Computed values

Calculations on LaPtPdAl2 (space group P4/nmm) with PBEsol+DMFT yield a maximum long-time d-shell magnetic moment in the paramagnetic phase of 0.002 μB, a max. instantaneous d moment of 0.690 μB and a quasiparticle mass enhancement of 1.003.